DFT results

We ran PBEsol on HSE06 geometries on interstitial O in HfZrO4 (Pc) (polar orthorhombic phase, Hf and Zr in alternate (001) planes, charge -1, spin 1/2, about C1 symmetry, nucleus: Hf with 7 O at 2.06 to 2.22 Å, 2.07 Å from the atom with the most spin) (remark: this charge is never the stable one; the isotropic part lacks core polarization) and found that its isotropic hyperfine coupling constant of ¹⁷⁷Hf is -7.28 MHz and its axial hyperfine constant b of hafnium-177 with A∥ = a + 2b is -0.33 MHz.